First-principles data

amorphous InGaZnO4 (cooled at 3 K/ps), In atom (neighbours O at 2.17, 2.17, 2.20, 2.20 and 2.20 Å; H at 1.94 Å; nearest metal Zn at 2.99 Å; 1.94 Å from the defect) at an O vacancy holding one H (charge 0; as H on metal; the missing O was bonded to 2 In and 1 Ga; nearest metals Ga at 1.7 Å, In at 2.0 Å, In at 2.4 Å, Ga at 3.3 Å and Zn at 3.4 Å)
functional: LAK on r²SCAN geometries
remark: not checked against measurements; a learned potential made the glass; it may ionize in a larger cell; the isotropic part lacks core polarization; this form is never the stable one in HSE06
isotropic ¹¹⁵In hyperfine coupling: 461 MHz
principal ¹¹⁵In hyperfine value (smallest in size): 441 MHz
principal ¹¹⁵In hyperfine value (middle in size): 443 MHz
principal ¹¹⁵In hyperfine value (largest in size): 499 MHz

amorphous indium gallium zinc oxide with an atomic ratio of In:Ga:Zn = 2:3:1, In atom (neighbours O at 2.05, 2.07, 2.18 and 2.29 Å; nearest metal Zn at 3.18 Å; 2.23 Å from the defect) with the most spin in its sphere at an O vacancy with one H 3.4 Å away (charge 0; as H on metal; the missing O was bonded to 2 In and 2 Ga; the metals nearest to the vacant site are In at 2.2 Å, In at 2.3 Å, Zn at 2.4 Å, In at 2.7 Å and Ga at 3.2 Å)
functional: HSE06 on r²SCAN geometries
remark: not checked against measurements; a learned potential made the glass; this method's Ga and In couplings were 30 to 70% too small in two measured radicals; the isotropic part lacks core polarization; this form is never the stable one in HSE06
isotropic ¹¹⁵In hyperfine coupling: 2706 MHz
principal ¹¹⁵In hyperfine value (smallest in size): 2648 MHz
principal ¹¹⁵In hyperfine value (middle in size): 2651 MHz
principal ¹¹⁵In hyperfine value (largest in size): 2819 MHz